Computed values

At the r²SCAN level, oxygen on the nitrogen site in InGaNSb (Pmn21) (1 in 8) shows a density of states N(E) averaged over approximately E_F ± 0.4 eV of 0.195 states/eV per atom. At the LDA level, oxygen on the nitrogen site (next to 1 B) in La2YNi2B2N3 (I4/mmm) (1 in 15) shows a density of states N(E) averaged over approximately E_F ± 0.4 eV of 0.400 states/eV per atom. According to r²SCAN, cobalt on the iridium site (next to 12 Ir) in MoIr7 (Fm-3m) (1 in 28) has a density of states N(E) averaged over approximately E_F ± 0.4 eV of 0.760 states/eV per atom and a near-E_F spin polarization of -0.92 %. According to GGA-PBEsol, Ti4Rh5Cu (P4/mmm) has a density of states N(E) averaged over approximately E_F ± 0.4 eV of 0.856 states/eV per atom. At the r²SCAN level, lanthanum on the tantalum site in C15 TaCo2 (Fd-3m) (1 in 8) shows a density of states N(E) averaged over approximately E_F ± 0.4 eV of 1.008 states/eV per atom, a near-E_F spin polarization of -3.99 %, a M_tot per cell of 22.88 μ_B and a largest single-site spin moment (m_max) of 1.535 μ_B. According to HSE06, sulfur on the chlorine site in SCOC (Sr2CuO2Cl2) (I4/mmm) (1 in 10) has a density of states N(E) averaged over approximately E_F ± 0.4 eV of 0.106 states/eV per atom. According to BEEF-vdW, SrRh3Zn2 (P6/mmm) has a density of states N(E) averaged over approximately E_F ± 0.4 eV of 1.144 states/eV per atom. According to r²SCAN, bismuth on the germanium site in Zr3Ti3Ge2Si (P31m) (1 in 12) has a density of states N(E) averaged over approximately E_F ± 0.4 eV of 0.623 states/eV per atom. According to r²SCAN, a neutral Ti-on-Co antisite in Ti2CrCo (Fm-3m) (32-atom cell) (remark: doubtful) has a density of states N(E) averaged over approximately E_F ± 0.4 eV of 0.854 states/eV per atom, a near-E_F spin polarization of -34.64 %, a M_tot per cell of 12.37 μ_B and a largest single-site spin moment (m_max) of 2.508 μ_B. At the HSE06 level, Sc2WBiO8 (Cmmm) shows a density of states N(E) averaged over approximately E_F ± 0.4 eV of 0.099 states/eV per atom. At the r²SCAN+SOC level, zinc on the indium site in Sc3PtAu2In3 (P31m) (1 in 9) shows a density of states N(E) averaged over approximately E_F ± 0.4 eV of 0.464 states/eV per atom. At the LDA level, cadmium on the aluminum site in Y3AlC3 (Pmma) (1 in 4) shows a density of states N(E) averaged over approximately E_F ± 0.4 eV of 0.330 states/eV per atom. At the r²SCAN level, Nb3W3Ga2 (R32) shows a density of states N(E) averaged over approximately E_F ± 0.4 eV of 0.874 states/eV per atom and a ΔH_mix relative to W3Ga (Pm-3n) and Nb3Ga (Pm-3n) of 0.756 meV per atom. At the HSE06 level, Ti4TaGe3 (I4/mcm) shows a density of states N(E) averaged over approximately E_F ± 0.4 eV of 0.502 states/eV per atom. At the TASK level, YPdAs (P4/nmm) shows a density of states N(E) averaged over approximately E_F ± 0.4 eV of 0.066 states/eV per atom. At the HSE06 level, Ta substituting for Nb (4-fold site) in Nb3S (C2) (1 in 24) shows a density of states N(E) averaged over approximately E_F ± 0.4 eV of 0.423 states/eV per atom. According to r²SCAN+rVV10, a neutral missing germanium atom (3-fold site) in Ge2SbS3 (P-1) (36-atom cell) has a density of states N(E) averaged over approximately E_F ± 0.4 eV of 0.205 states/eV per atom. According to HSEsol, WCr4 (I4/m) has a density of states N(E) averaged over approximately E_F ± 0.4 eV of 0.437 states/eV per atom. At the GGA-PBEsol level, Ba2PtCu (R3m) shows a density of states N(E) averaged over approximately E_F ± 0.4 eV of 0.734 states/eV per atom. At the HSE06+D3(BJ) level, Hf2Nb2S7Te (Cm) shows a density of states N(E) averaged over approximately E_F ± 0.4 eV of 0.364 states/eV per atom. According to HSE03, ordered Al0.5In0.5 (Pmma) has a density of states N(E) averaged over approximately E_F ± 0.4 eV of 0.431 states/eV per atom. At the LDA level, Co4ZnSi3 (R3) shows a density of states N(E) averaged over approximately E_F ± 0.4 eV of 0.817 states/eV per atom, a near-E_F spin polarization of -1.15 % and a largest single-site spin moment (m_max) of 0.024 μ_B. At the GGA-PBEsol level, gallium on the aluminum site (site 4 of 4) in ScHf2Al9 (P4/mmm) (1 in 36) shows a density of states N(E) averaged over approximately E_F ± 0.4 eV of 0.369 states/eV per atom. At the r²SCAN level, Ge substituting for Bi in YSc2CBi (P2/m) (1 in 6) shows a density of states N(E) averaged over approximately E_F ± 0.4 eV of 0.671 states/eV per atom.